DFT results

lammerite (copper arsenate), neutral O vacancy by DFT-r2SCAN => vacancy-induced change in total magnetic moment 0.00 μ_B
Ho₂IrGa₃ (Cm, monoclinic), neutral Ga vacancy by DFT-r2SCAN (remark: 4f moments left out) => vacancy-induced change in total magnetic moment 0.00 μ_B
GaCrO₃ (C2/c, monoclinic), neutral O vacancy by r2SCAN+U => vacancy-induced change in total magnetic moment 0.00 μ_B
Mg3ZnTe4 (P-43m), neutral Zn vacancy by DFT-r2SCAN => vacancy-induced change in total magnetic moment 2 μ_B
CsCl-type PdIn, neutral Pd vacancy by DFT-PBEsol => vacancy-induced change in total magnetic moment 0.00 μ_B
DyTiSi (P4/nmm, tetragonal), neutral Ti vacancy by DFT-r2SCAN (remark: 4f moments left out) => vacancy-induced change in total magnetic moment 1.07 μ_B
Sr₃Ag₃Cd₂ (Cmcm, orthorhombic), neutral Sr vacancy by DFT-r2SCAN => vacancy-induced change in total magnetic moment 0.00 μ_B
KSbS₂ (C2/c, monoclinic), neutral S vacancy by DFT-r2SCAN => vacancy-induced change in total magnetic moment 0.00 μ_B
Ti₂CN (P4/mmm, tetragonal), neutral N vacancy by DFT-r2SCAN => vacancy-induced change in total magnetic moment 0.00 μ_B
Co3InN (Pm-3m), neutral N vacancy by DFT-r2SCAN => vacancy-induced change in total magnetic moment -0.78 μ_B
Li₃Rh₂Zn₄ (P3̄m1, trigonal), neutral Zn vacancy by DFT-r2SCAN => vacancy-induced change in total magnetic moment 0.00 μ_B
La₃Pd₃Cu₂ (P6̄2m, hexagonal), neutral Pd vacancy by DFT-r2SCAN => vacancy-induced change in total magnetic moment 0.00 μ_B
MgCr₂S₄ (magnesium thiochromite) (C2/m, monoclinic), neutral Cr vacancy by DFT-r2SCAN => vacancy-induced change in total magnetic moment 1.06 μ_B
CuCd₂InS₄ (I4̄2m, tetragonal), neutral In vacancy by DFT-r2SCAN (remark: unsure) => vacancy-induced change in total magnetic moment 0.00 μ_B
ordered Ga₀.₅Al₀.₅Sb (R3m, rhombohedral), neutral Ga vacancy by r2SCAN+rVV10 => vacancy-induced change in total magnetic moment 0.00 μ_B
Ba₃MoN₃ (R3̄, rhombohedral), neutral N vacancy by DFT-r2SCAN => vacancy-induced change in total magnetic moment 0.78 μ_B
AlTi₃N₂ MAX phase, neutral Al vacancy by DFT-r2SCAN => vacancy-induced change in total magnetic moment 2.4 μ_B
La2Pd3Ga2 (Cmcm), neutral Pd vacancy by DFT-r2SCAN => vacancy-induced change in total magnetic moment 0.00 μ_B
CoSbS (P213), neutral S vacancy by DFT-r2SCAN => vacancy-induced change in total magnetic moment 0.00 μ_B
B1 magnesium selenide, neutral Mg vacancy by DFT-r2SCAN => vacancy-induced change in total magnetic moment 0.00 μ_B
Ta₃Fe₃AlSi₅ (Immm, orthorhombic), neutral Ta vacancy by DFT-r2SCAN => vacancy-induced change in total magnetic moment 0.05 μ_B
ilmenite LN, neutral Nb vacancy by DFT-r2SCAN => vacancy-induced change in total magnetic moment 1 μ_B
K₂(H₃PO₄)(SeO₄) (Pc, monoclinic), neutral O vacancy by DFT-HSE06 => vacancy-induced change in total magnetic moment 0.00 μ_B
TlNdS2 (R-3m), neutral S vacancy by r2SCAN+rVV10 (remark: 4f moments left out) => vacancy-induced change in total magnetic moment 0.00 μ_B
K₃AuTe (Cmcm, orthorhombic), neutral K vacancy by DFT-r2SCAN => vacancy-induced change in total magnetic moment 0.00 μ_B
Ra₃Ru₂O₇ (I4/mmm, tetragonal), neutral O vacancy by DFT-r2SCAN => vacancy-induced change in total magnetic moment 1.37 μ_B
Sc₂AgGe₂ (P4/mbm, tetragonal), neutral Sc vacancy by DFT-r2SCAN => vacancy-induced change in total magnetic moment 0.00 μ_B
Fe7Ti3O15 (Cc), neutral O vacancy by DFT-r2SCAN => vacancy-induced change in total magnetic moment 0.04 μ_B
Mg5Te4S (I-4m2), neutral S vacancy by r2SCAN+rVV10 => vacancy-induced change in total magnetic moment 0.00 μ_B
GaTi8N4 (I4/m), neutral N vacancy by DFT-r2SCAN => vacancy-induced change in total magnetic moment 0.00 μ_B
BaSr2MgSi2O8 (P-3m1), neutral Si vacancy by DFT-r2SCAN => vacancy-induced change in total magnetic moment 0.00 μ_B
FeCo4Ni4 (I4/mmm), neutral Co vacancy by DFT-r2SCAN => vacancy-induced change in total magnetic moment -1.28 μ_B